Simulation summary

compound; system; theory; remark; E_rem, lowest value among the sites found, any ligands sourced from the surface [eV]
initially bare Si0.5Ge0.5(100), with buckled dimers (p(2×2)), after adsorbing 8.2 Br per nm²; removal of one surface atom as SiBr4(g), 1.23 nm² cell; rev-vdW-DF2//r2SCAN+rVV10; "not checked against measurements; a rebuilt layer, which a real surface needn't reach; an upper bound; one random arrangement of the alloy"; 2.43
HBr/α-Al2O3(1-102) adsorption system (6.6 molecules nm⁻², initially clean surface); removal of one surface atom as H2O(g), 1.22 nm² surface cell; HSE06//r2SCAN+rVV10; "not checked against measurements; a rebuilt layer, which a real surface needn't reach; an upper bound"; 2.27
HF/fluorinated anatase TiO2(001) at 4.7 HF per nm², with 4.7 terminal F per nm²; removal of one surface atom as H2O(g), 1.28 nm² surface cell; r2SCAN+rVV10; "not checked against measurements; a rebuilt layer, which a real surface needn't reach; an upper bound"; 1.27
Si(100)(2×1)-Br, one Br atop each dimer atom; removal of one surface atom as SiBr(g), 1.18 nm² surface cell; rev-vdW-DF2//r2SCAN+rVV10; "not checked against measurements; an upper bound"; 5.69
4H-SiC(000-1)–H (one H per topmost C) after Br substitution at 12.2 sites per nm²; removal of one surface atom as CBr4(g), 0.98 nm² surface cell; RPBE//r2SCAN+rVV10; "not checked against measurements; a rebuilt layer, which a real surface needn't reach; an upper bound; on the hexagonally stacked one of this polytype's two terraces"; -0.28
Rh(111) slab, initially bare, with I surface coverage of 8.0 atoms per square nanometre; removal of one surface atom as RhI(g), 0.75 nm² surface cell; rev-vdW-DF2//r2SCAN+rVV10; "not checked against measurements; an upper bound; r2SCAN+rVV10's magnetism here may be an artefact"; 5.11
Ge(100)-(2×1) with one OH and one H on each dimer, all OH on the same side of the dimer row, after replacing 0.8 OH per nm² by F; removal of one surface atom as GeF(g), 1.28 nm² surface cell; HSE06//r2SCAN+rVV10; "not checked against measurements; an upper bound"; 4.76
GaN(0001) (0.75 ML NH2 and 0.25 ML NH3 filling the Ga top sites) + 1.9 HCl adsorbed per nm²; removal of one surface atom as NH3(g), 1.05 nm² surface cell; HSE06//r2SCAN+rVV10; "not checked against measurements; a rebuilt layer, which a real surface needn't reach; an upper bound; the polar slab has an unscreened field"; 0.32
diamond(100)-(2×1), with one H on each dimer atom, after replacing 15.8 H per nm² by F; removal of one surface atom as CF2(g), 1.01 nm² cell; RPBE//r2SCAN+rVV10; "not checked against measurements; an upper bound"; 6.90
bare ZrN(100) following chlorine adsorption, 4.8 × 10¹⁴ cm⁻² Cl added; removal of one surface atom as ZrCl4(g), 0.84 nm² surface cell; r2SCAN+rVV10; "not checked against measurements; an upper bound"; 6.45
Ag(100) slab, initially bare, with F surface coverage of 18.1 atoms per square nanometre; removal of one surface atom as Ag(g), 1.33 nm² surface cell; rev-vdW-DF2//r2SCAN+rVV10; "not checked against measurements; a rebuilt layer, which a real surface needn't reach; an upper bound"; 3.29
initially bare tetragonal SrTiO3(001), SrO-ended, after replacing 2.5 O per nm² by 2 F each; removal of one surface atom as SrF2(g), 1.21 nm² cell; r2SCAN+rVV10; "not checked against measurements; an upper bound"; 4.15
β-Si3N4(0001) (F: 6.0 nm⁻², NH: 6.0 nm⁻²) plus 1.3 adsorbed HF per nm²; removal of one surface atom as NH3(g), 1.50 nm² surface cell; RPBE//r2SCAN+rVV10; "not checked against measurements; a rebuilt layer, which a real surface needn't reach; an upper bound"; 3.25
bare InP(110) following chlorine adsorption, 10.9 × 10¹⁴ cm⁻² Cl added; removal of one surface atom as PCl3(g), 1.47 nm² surface cell; r2SCAN+rVV10; "not checked against measurements; a rebuilt layer, which a real surface needn't reach; an upper bound"; 2.86
CoSi2(111) with Si–Co–Si trilayer termination and 3.6 Br atoms nm⁻² adsorbed on the initially clean surface; removal of one surface atom as CoBr3(g), 1.10 nm² surface cell; r2SCAN+rVV10; "not checked against measurements; an upper bound"; 5.63
initially bare hexagonal La2O3(0001) after adsorption of 1.7 HCl per nm²; removal of one surface atom as H2O(g), 1.20 nm² surface cell; HSE06//r2SCAN+rVV10; "not checked against measurements; an upper bound"; 1.32
Ru(10-10) slab, initially bare, with H surface coverage of 4.4 atoms per square nanometre; removal of one surface atom as Ru(g), 0.92 nm² surface cell; RPBE//r2SCAN+rVV10; "not checked against measurements; an upper bound; its electronic state is in doubt; r2SCAN+rVV10's magnetism here may be an artefact"; 6.95
initially bare Cu(100), after adsorbing 23.7 F per nm²; removal of one surface atom as Cu(g), 1.01 nm² cell; rev-vdW-DF2//r2SCAN+rVV10; "not checked against measurements; a rebuilt layer, which a real surface needn't reach; an upper bound"; 3.76
AlN(10-10) with one OH on each top Al and one H on each top N, after 4.3 OH per nm² are replaced by Br; removal of one surface atom as AlBr3(g), 0.93 nm² surface cell; r2SCAN+rVV10; "not checked against measurements; an upper bound; the starting surface has a lower form"; 6.83
Al(100) slab, initially bare, with N surface coverage of 3.1 atoms per square nanometre; removal of one surface atom as Al(g), 1.27 nm² surface cell; r2SCAN+rVV10; "not checked against measurements; a rebuilt layer, which a real surface needn't reach; an upper bound"; 4.38
initially bare monoclinic WO3(001), after replacing 2.8 O per nm² by 2 F each; removal of one surface atom as WO2F2(g), 1.08 nm² cell; rev-vdW-DF2//r2SCAN+rVV10; "not checked against measurements; an upper bound"; 3.22
initially bare Au(111), after adsorbing 3.4 O per nm²; removal of one surface atom as Au(g), 0.87 nm² cell; RPBE//r2SCAN+rVV10; "not checked against measurements; a rebuilt layer, which a real surface needn't reach; an upper bound"; 2.82
reconstructed fluorinated β-Ga2O3(010) surface exposing terminal and bridging F, following replacement of 2.2 O per nm² with 2 F each; removal of one surface atom as GaF3(g), 1.37 nm² surface cell; HSE06//r2SCAN+rVV10; "not checked against measurements; a rebuilt layer, which a real surface needn't reach; an upper bound"; 3.53
fluorinated bixbyite Y2O3(111), with 3.1 bridging F per nm², after adsorbing 0.5 HF per nm²; removal of one surface atom as YF3(g), 1.94 nm² cell; rev-vdW-DF2//r2SCAN+rVV10; "not checked against measurements; an upper bound"; 7.66